With r2SCAN+rVV10, we obtain for the reaction O-[C4H12NSi]* + MoO2Br2 → O-MoOBr2(O[C4H12NSi])* at a full inhibitor layer of bis(dimethylamino)dimethylsilane (bound by SiMe2(NMe2)2 + H* → SiC4H12N* + C2H7N; 2.1 per nm²), less one molecule per cell, on amorphous SiO2 with 4.1×10¹⁴ OH/cm² (1.45 nm² of surface per supercell) (remark: an unconfirmed saddle; one patch of a glass that a learned potential made; the reference layer relaxed to a lower form; the slab has a lower form) a Bader charge of the reacting Si atom at the transition state of 3.08 e and a Bader charge of the reacting Mo atom at the transition state of 2.44 e.

Calculations on the etch step (*N)2(*NH)SiF + HF(g) → (*N)2SiF2···*NH2 (HF adding across the Si-N back bond (to *NH)) on β-Si3N4(0001) with 6.0 × 10¹⁴ OH/cm² and 6.0 × 10¹⁴ NH/cm² (simulation box with 1.50 nm² in-plane area) with r2SCAN+rVV10 (remark: the surface is metastable, as it has a lower form; charges from the smooth valence density) yield a Bader charge of the reacting Si atom at the transition state of 3.14 e, a Bader charge of the reacting N atom at the transition state of -1.85 e, a Bader charge of the reacting F atom at the transition state of -0.83 e and a Bader charge of the reacting H atom at the transition state of 0.55 e.